First-principles data

Hf4AlC2Sb in P-6m2 / r2SCAN / permittivity at 633 nm (ε1) -2.6 / permittivity at 633 nm (ε2) 16